Computed values

Compound & Space group & Case & Theory & Remark & Result \\
\hline
Ba$_{6}$Sr$_{2}$Pd & Fm$\bar{3}$m & neutral N interstitial, cell size N$_{atoms}$ = 36 & DFT-PBEsol & doubtful: the moment doesn't fit the electron count, so bands are partly filled on this k-mesh & calculated gap between filled and empty levels 0.000 eV \\
Ge$_{3}$Si & R3m & In substituting for Ge (site 4 of 12), 1 in every 36 substituted & GFN1-xTB (tight binding) & - & calculated gap between filled and empty levels 0.000 eV \\
Sn$_{3}$PtS$_{4}$Se$_{4}$ & Pm & neutral missing Sn atom (next to 2 S and 4 Se), cell size N$_{atoms}$ = 24 & SCAN+rVV10 & - & calculated gap between filled and empty levels 0.016 eV \\
HgZn$_{2}$Se$_{2}$Te & P3m1 & - & PBEsol+D3 & - & calculated gap between filled and empty levels 0.000 eV \\
cubic perovskite CsSrF$_{3}$ & - & S substituting for F, 1 in every 21 substituted & RS-DDH & - & calculated gap between filled and empty levels 4.603 eV; net spin moment of the cell 1 μB; largest spin moment on one atom 0.793 μB \\
VCoGe & F$\bar{4}$3m & As substituting for Ge, 1 in every 8 substituted & RS-DDH & - & calculated gap between filled and empty levels 0.000 eV \\
AgCuS & Cmcm & Br substituting for S, 1 in every 8 substituted & BLYP+D3(BJ) & - & calculated gap between filled and empty levels 0.000 eV \\
TiS$_{3}$ & P2$_{1}$/m & Ir substituting for S (site 2 of 3), 1 in every 24 substituted & HSEsol & - & calculated gap between filled and empty levels 0.793 eV; net spin moment of the cell 1 μB; largest spin moment on one atom 0.687 μB \\
Mg3BN3 & P63/m & neutral B interstitial, 28-atom cell & PBEsol+SOC & - & calculated gap between filled and empty levels 0.145 eV \\
PbSe & P$\bar{3}$m1 & - & DFT-HSE06 & - & calculated gap between filled and empty levels 0.175 eV \\
La5Y3S8 & R-3m & neutral La vacancy (site 1 of 3), 32-atom cell & DFT (LDA) & - & calculated gap between filled and empty levels 0.000 eV \\
Cu3N & Pm-3m & Nb substituting for Cu, 1 in 24 & PBEsol+U & - & calculated gap between filled and empty levels 0.000 eV \\
Ba$_{2}$CdBi$_{2}$ & Cmc2$_{1}$ & neutral missing Ba atom (7-fold site), cell size N$_{atoms}$ = 30 & PBEsol+D3 & - & calculated gap between filled and empty levels 0.000 eV \\
CaAl$_{2}$O$_{4}$ & P2$_{1}$/m & Ag substituting for Al (site 2 of 2), 1 in every 8 substituted & DSH & - & calculated gap between filled and empty levels 4.380 eV \\
Nb$_{2}$AsP & C2 & - & sX-LDA & doubtful: the k-points may have missed a band edge, or a crossing of bands & calculated gap between filled and empty levels 0.182 eV \\
ZrTiSe$_{2}$Te$_{2}$ & - & Ta substituting for Zr in a sheet, 1 in every 12 substituted & BEEF-vdW & - & calculated gap between filled and empty levels 0.000 eV \\
ZrSn2Se6 & - & Sb substituting for Se in a sheet, 1 in 24 & DFT-PBEsol & - & calculated gap between filled and empty levels 0.000 eV \\
monoclinic double perovskite Sr$_{2}$CaMoO$_{6}$ & - & K substituting for Sr, 1 in every 8 substituted & HSEsol & - & calculated gap between filled and empty levels 2.089 eV; net spin moment of the cell 1 μB; largest spin moment on one atom 0.619 μB \\
Ga$_{6}$AlN$_{7}$ & R3m & Ge substituting for Ga (site 5 of 6), 16.7% Ge-doped & LAK & - & calculated gap between filled and empty levels 0.000 eV \\
KVS$_{2}$O$_{8}$ & C2/m & - & DFT-HSE06 & - & calculated gap between filled and empty levels 2.823 eV; largest spin moment on one atom 1.866 μB \\
LiFeTi$_{2}$O$_{6}$ & R3 & neutral Li-on-Ti antisite (6-fold site), cell size N$_{atoms}$ = 40 & DFT-HSE06 & not the ground state & calculated gap between filled and empty levels 0.000 eV; net spin moment of the cell 17 μB; largest spin moment on one atom 4.069 μB \\
Cu2HgSnSe4 & Pmn21 & Ga substituting for Sn, 1 in 4 & DFT-PBEsol & - & calculated gap between filled and empty levels 0.000 eV \\
Tl2ZrCl4Br2 & C2/m & S substituting for Br, 1 in 8 & PBE0 & - & calculated gap between filled and empty levels 2.438 eV; net spin moment of the cell 1 μB; largest spin moment on one atom 0.680 μB \\
CsNiC$_{2}$N$_{2}$Br & I4/mmm & neutral C-on-N antisite, cell size N$_{atoms}$ = 28 & DFT-HSE06 & - & calculated gap between filled and empty levels 1.420 eV; net spin moment of the cell 3 μB; largest spin moment on one atom 1.714 μB \\
InGaAsSb & Pmm2 & neutral In-on-Ga antisite (site 3 of 3), 24-atom cell & N12 & - & calculated gap between filled and empty levels 0.000 eV \\
In$_{7}$NP$_{6}$ & Imm2 & - & WC & - & calculated gap between filled and empty levels 0.000 eV \\
ZnMoO$_{4}$ & C2/m & N substituting for O (site 3 of 5), 1 in every 16 substituted & DFT-PBEsol & - & calculated gap between filled and empty levels 0.788 eV \\
In$_{5}$As$_{2}$Sb$_{3}$ & Cm & neutral H interstitial, cell size N$_{atoms}$ = 30 & DFT-HSE06 & - & calculated gap between filled and empty levels 0.000 eV \\
PdSe$_{2}$O$_{5}$ & C2/c & Ag substituting for Pd, 1 in every 4 substituted & DSH & - & calculated gap between filled and empty levels 3.391 eV; net spin moment of the cell 1 μB; largest spin moment on one atom 0.573 μB \\
pilsenite (Bi4Te3) & R-3m & - & vdW-DF-cx & - & calculated gap between filled and empty levels 0.000 eV \\
α-Li$_{7}$VN$_{4}$ & - & neutral vanadium-on-Li antisite (next to 4 Li, 4 N and 2 V), cell size N$_{atoms}$ = 48 & DFT-HSE06 & - & calculated gap between filled and empty levels 2.031 eV \\
Al$_{7}$As$_{2}$Sb$_{5}$ & Cm & neutral missing Al atom (site 7 of 7), cell size N$_{atoms}$ = 42 & DFT-r2SCAN & - & calculated gap between filled and empty levels 0.000 eV \\